{"compound": "an N vacancy near the interface of Si3N4 on the polar faces of GaN", "system": "1.2 Å into the amorphous Si3N4 from interface 1, the Ga face, (0001), of GaN against Si3N4", "method": "HISS", "remark": "one site in one model; a metastable level in HSE06; the same calculation in HSE06 missed its lab check", "transition level above valence band of GaN (+3/+2) [eV]": 1.60}
{"compound": "N vacancy near the interface of a SiO2 layer on the polar faces of GaN", "system": "3.2 Å into the GaN from interface 2, the N face, (000-1), of GaN against SiO2, at a site bonded to 4 Ga", "method": "HISS", "remark": "one site in one model; the same calculation in HSE06 missed its lab check", "transition level above valence band of GaN (+1/-1) [eV]": 3.45}
{"compound": "an N vacancy with added 2 H near the interface of Al2SiO5 on GaN(0001)", "system": "1.5 Å into the GaN from interface 1, the Ga face, (0001), of GaN against Al2SiO5", "method": "HSE06", "remark": "one site in one model; a metastable level; the defect moves or rebonds away from this site; includes a wider rearrangement of the stack; this method missed its lab check", "transition level above valence band of GaN (+3/+2) [eV]": 2.57}
{"compound": "N vacancy with added H and F near the interface of Al2O3 on GaN(0001)", "system": "1.5 Å into the GaN from interface 1, the Ga face, (0001), of GaN against Al2O3", "method": "HISS", "remark": "one site in one model; its depth differs with its charge; the same calculation in HSE06 missed its lab check", "transition level above valence band of GaN (+3/+1) [eV]": 2.24}